First-principles data

[MACE-MPA-0 (machine-learned potential)] PdNi₃SiGe₃ in No. 6, +1.2% uniaxial strain along [100]: strain energy = 0.632 meV/atom, uniaxial stress (tension positive) = 1.183 GPa
[MACE-MPA-0+D3(BJ) (machine-learned potential)] TiSnS3Se in P3m1, +2.4% biaxial strain in the (0001) plane: strain energy = 11.32 meV/atom, average in-plane stress (tensile positive) = 3.376 GPa